Simulation summary

bare θ-TaN(0001), ending in Ta, S atom (bonded to 3 Ta of the surface) of reacted EtSH (split into C2H5 (on Ta), S (on Ta) and H (on Ta)), adsorbate coverage of 1.12 per nm²
functional: r2SCAN+rVV10
remark: the surface is metastable, as it has a lower form; other products may be lower
shortest bond length S-Ta (to the surface): 2.37 Å
longest bond length S-Ta (to the surface): 2.61 Å
height above the adsorbate-free surface's top heavy atom: 1.8 Å